Q: What does transition-state theory on r2SCAN+rVV10 give for the reaction O-VOCl2* + H2O → O-VOCl(OH)* + HCl (co-reactant's ligand exchange; following O-H* + VOCl3 → O-VOCl2* + HCl; the grafted V is bonded to one O of the surface) on SiO$_2$(101) surface (α-cristobalite) bearing 4.9 OH/nm² as single silanols (in-plane supercell area 1.63 nm²) (remark: this method missed its lab check on barriers; the products lie above the transition state)?
A: The log10 of the rate constant of crossing the barrier in s⁻¹ (from the adsorbed state, 300 °C) is 7.1 and the log10 of the rate constant of crossing the barrier in s⁻¹ (from the adsorbed state, 400 °C) is 7.8.

Q: What does transition-state theory on ωB97M-V//r2SCAN+rVV10 give for the reaction Si-H* + Si2Cl6 → Si-Si(SiCl3)Cl2* + HCl (ligand exchange on a hydrogen-ended surface; SiCl3 = trichlorosilyl) on Si(100)-(2×1) with H-Si-Si-H surface dimers (in-plane supercell area 1.18 nm²) (remark: not checked against measurements)?
A: The log10 of the rate constant of crossing the barrier in s⁻¹ (from the adsorbed state, 300 °C) is -4.9 and the log10 of the rate constant of crossing the barrier in s⁻¹ (from the adsorbed state, 400 °C) is -2.2.

Task: estimate the transition-state theory on rev-vdW-DF2//r2SCAN+rVV10 result for the reaction Ge2H6(g) → GeH3* + GeH3* (dissociative adsorption; GeH3 goes to the Si atom and GeH3 to the Ge atom) at the two atoms of one dimer (bare Si and bare Ge) on strained Si$_{0.5}$Ge$_{0.5}$(001)-(2×1):H, lattice-matched in plane to Si (−2.0%), with the reaction site excluded from the H coverage (in-plane supercell area 2.36 nm²) (remark: r2SCAN+rVV10 missed its lab check on barriers; a lower path may exist; one random arrangement of the alloy).
Answer: log10 of the rate constant of crossing the barrier in s⁻¹ (from the adsorbed state, 800 °C) 9.0 and log10 of the rate constant of crossing the barrier in s⁻¹ (from the adsorbed state, 1000 °C) 9.5